Calculated properties

According to r2SCAN+rVV10, a sheet of SnGeSSe in P2₁/m (1-layer-thick film) has a mean distance to the nearest neighbour of 2.512 Å, a height between the outermost atoms of 8.147 Å, a lattice constant a of 3.892 Å and a lattice constant b of 4.458 Å. At the LDA level, Pb₄Ti₂ZrSnO₁₂ in Fmm2 (remark: doubtful: it includes the strain energy of another functional's geometry) shows an energy of mixing from Pb2TiSnO6 and Pb2TiZrO6 in the Pmm2 structure of -12.21 meV/atom. At the r2SCAN level, Al₂PBi in I4̄2d shows a bulk modulus of 65 GPa. At the MACE-MPA-0 (machine-learned potential) level, the Co₂ZnSn₄ (101̄1) surface in R3̄m (3.6-Å-thick slab) shows a surface energy of 0.74 J/m2. According to optB88-vdW, Hf₂NiAs in P2₁/m has a density of states within about 0.4 eV of the Fermi level of 0.678 states/eV per atom. According to r2SCAN, Ag substituting for Mg in BaCa4Mg in P4/mmm (1 in 4) has a lattice constant a of 4.034 Å, a lattice constant c of 15.47 Å, a mean distance from the doped site to its 8 nearest neighbours of 3.305 Å and a change in volume per atom of -1.758 %. At the PBEsol level, Sb incorporated on the Te sublattice (next to 6 Pb) in PbSnSeTe in R3̄m (sublattice concentration 1/8) (remark: doubtful) shows a substitution energy of 1.02 eV. According to r2SCAN, RbBe₄As₃ in P4/mmm has a lattice constant a of 3.782 Å and a lattice constant c of 10.07 Å. According to vdW-DF-C09, the IrPTe (001) surface in P2₁/c (9.1-Å-thick slab) (remark: doubtful: it includes the strain energy of another functional's geometry) has a surface energy of 1.41 J/m2. According to r2SCAN+D3(BJ), a neutral vacant Ir site in TiV₂Ir in F4̄3m (32-site supercell, all Δμ = 0 relative to the elemental phases) (remark: doubtful: the cells may be in different spin or electronic states, so their differences needn't come from the stated change) has a formation energy of 4.29 eV. At the PET-OMat-S (machine-learned potential) level, the Ni₇Si₃ (100) surface in C2/m (11.9-Å-thick slab) shows a surface energy of 2.00 J/m2. At the HSE06 level, the BaI₄ (100) surface in P1̄ (23.0-Å-thick slab) shows a calculated band gap of 2.40 eV.